First-principles data

ωB97M-V//r²SCAN+rVV10 run on NO adsorbed on α-cristobalite SiO2(101) with 2.4 –OSi(CH3)3 and 2.4 –OH per nm², coverage 0.61 per nm², reacted: CH3NO (with CH3 from the surface, on Si) (remark: not checked against measurements; one of several forms of this termination; other products may be lower) finished: reaction energy for chemisorption from the gas, with reaction at the surface (negative = exothermic) = -0.94 eV
detailed balance with unit sticking on rev-vdW-DF2 run on CH3CHCHC(CH3)O adsorbate on the Co/Si-terminated CoSi2(110) facet (remark: this method missed its lab check on binding energies) finished: base-10 logarithm of the desorption rate constant in s⁻¹ at 200 °C = -2.8, base-10 logarithm of the desorption rate constant in s⁻¹ at 300 °C = 1.1, base-10 logarithm of the desorption rate constant in s⁻¹ at 400 °C = 3.8
scalar-relativistic PBE0 run on isolated system of one neutral potassium atom and one neutral zinc atom, lowest electronic state found, relative to the separate atoms (remark: not checked against measurements) finished: potential energy of interaction with the atoms 3 Å apart = 0.122 eV, potential energy of interaction with the atoms 3.25 Å apart = -0.015 eV
LDA run on Si-doped rutile TiO2 (1 Si replacing Ti in 8 formula units), (001) film at 0% biaxial strain, space group C2/m, the ideal rutile cell's axes a ≤ b (remark: not checked against measurements) finished: unit cell parameter a = 4.506 Å, unit-cell dimension b = 4.506 Å, c-axis length = 2.895 Å, volume per formula unit = 29.39 Å3, maximum lattice angle deviation from 90° = 0.1 deg
r²SCAN run on amorphous multicomponent oxide with In, Ga and Zn cations in a mole ratio of 1:2:1, O atom (bonded to 3 In and 1 Ga; 3.75 Å from the defect) at interstitial H (charge -1; as a hydroxyl; nearest metals Zn at 2.5 Å, Zn at 2.5 Å, Zn at 2.5 Å, Ga at 3.2 Å and Ga at 3.2 Å) (remark: such values missed their lab check; a learned potential made the glass; metals trap two of the electrons, and in HSE06 such forms are almost never as stable as charge +1; includes a lasting rearrangement of the glass) finished: ¹⁷O QCC (C_Q) = -3.29 MHz, EFG asymmetry parameter η = 0.61
r²SCAN+rVV10 run on hexagonal wurtzite ZnO, (0001) film at -2% biaxial strain, single domain finished: clamped-ion piezoelectric constant e33 = -0.73 C m⁻², relaxed-ion minus clamped-ion piezoelectric constant e33 = 1.83 C m⁻², elastic stiffness coefficient C33, clamped-ion contribution = 349 GPa
r²SCAN+rVV10 on rev-vdW-DF2 geometries run on clean Ni(111), ordered monolayer of the thiol C2H6S (R-SH → RS* + ½ H2, R = ethyl), 4.81 molecules per nm², 1 per cell (remark: not checked against measurements) finished: ΔE_rxn per molecule (vs uncoated surface + gas, negative if favourable) = -1.93 eV, substrate work function before coating = 5.02 eV
ωB97M-V//ωB97X-D3(BJ) run on the gas-phase dissociative electron attachment e⁻ + GaFI2 → GaI2⁻ + F (remark: not checked against measurements) finished: thermochemical threshold at 0 K = 1.81 eV